Simulation summary

Task: estimate the LAK on r2SCAN geometries result for an In atom (bonded to 5 O at 2.07 to 2.18 Å) (the lower in coupling of 2 such) in amorphous phase of In-Ga-Zn-O with 3:2:1 cation stoichiometry (undefected host, quenched structure no. 1) (remark: such values missed their lab check, which had only other elements; a learned potential made the glass).
Answer: quadrupole coupling C_Q of ¹¹⁵In 177 MHz

Q: What does r2SCAN give for an In atom (bonded to 5 O; 3.46 Å from the defect) at interstitial H (charge -1; as H on metal; nearest metals Zn at 1.6 Å, Ga at 2.2 Å, Zn at 2.7 Å, Ga at 2.9 Å and In at 3.0 Å) in amorphous phase of In-Ga-Zn-O with 1:3:2 cation stoichiometry (remark: such values missed their lab check, which had only other elements; a learned potential made the glass; usually not the lowest form at this charge)?
A: The quadrupole coupling C_Q of ¹¹⁵In is -293 MHz and the field-gradient asymmetry η is 0.84.

Task: estimate the r2SCAN result for an In atom (bonded to 6 O at 2.09 to 2.57 Å) in non-crystalline In-Zn oxide of metal composition In:Zn = 2:1 (undefected host, quenched structure no. 2) (remark: such values missed their lab check, which had only other elements; a learned potential made the glass).
Answer: quadrupole coupling C_Q of ¹¹⁵In -185 MHz and field-gradient asymmetry η 0.60

Task: estimate the r2SCAN result for an In atom (bonded to 5 O; 3.47 Å from the defect) at interstitial H (charge -1; as a hydroxyl; nearest metals In at 2.6 Å, Ga at 2.6 Å, In at 2.6 Å, Ga at 2.9 Å and Ga at 3.3 Å) in amorphous phase of In-Ga-Zn-O with 1:2:1 cation stoichiometry (remark: such values missed their lab check, which had only other elements; a learned potential made the glass; metals trap two of the electrons, and in HSE06 such forms are almost never as stable as charge +1; includes a lasting rearrangement of the glass; the sign means little, as η is near 1).
Answer: quadrupole coupling C_Q of ¹¹⁵In -209 MHz and field-gradient asymmetry η 0.90

Task: estimate the HSE06 on r2SCAN geometries result for an In atom (neighbours O at 2.01, 2.04, 2.22 and 2.51 Å; H at 1.89 Å; nearest metal In at 3.22 Å; 1.89 Å from the defect) at an O vacancy holding one H (charge +1; as H on metal; the missing O was bonded to 2 In and 2 Zn; nearest metals Zn at 2.0 Å, In at 2.2 Å, Zn at 2.2 Å, In at 2.3 Å and Ga at 3.7 Å) in amorphous In-Ga-Zn oxide (In:Ga:Zn = 5:1:6) (remark: such values missed their lab check, which had only other elements; a learned potential made the glass).
Answer: quadrupole coupling C_Q of ¹¹⁵In -454 MHz and field-gradient asymmetry η 0.21

Q: What does r2SCAN give for an In atom (bonded to 5 O; 3.71 Å from the defect) at interstitial H (charge +1; as a hydroxyl; nearest metals In at 2.7 Å, In at 2.7 Å, In at 2.8 Å, In at 3.2 Å and Ga at 3.4 Å) in amorphous In-Ga-Zn oxide (In:Ga:Zn = 2:1:1) (remark: such values missed their lab check, which had only other elements; a learned potential made the glass)?
A: The quadrupole coupling C_Q of ¹¹⁵In is 169 MHz and the field-gradient asymmetry η is 0.50.

Task: estimate the HSE06 on r2SCAN geometries result for an In atom (bonded to 6 O at 2.06 to 2.32 Å) in amorphous In-Ga-Zn oxide (In:Ga:Zn = 2:2:1) (defect-free, quenched sample 3) (remark: such values missed their lab check, which had only other elements; a learned potential made the glass).
Answer: quadrupole coupling C_Q of ¹¹⁵In -279 MHz

Task: estimate the r2SCAN result for an In atom (bonded to 4 O; 3.17 Å from the defect) at interstitial H (charge -1; as H on metal; nearest metals In at 1.8 Å, Zn at 2.0 Å, Zn at 2.4 Å, Zn at 2.5 Å and In at 3.2 Å) in reduced-density amorphous InGaZnO<sub>4</sub> (ρ = 5.24 g cm⁻³) (remark: such values missed their lab check, which had only other elements; a learned potential made the glass; usually not the lowest form at this charge).
Answer: quadrupole coupling C_Q of ¹¹⁵In 309 MHz and field-gradient asymmetry η 0.50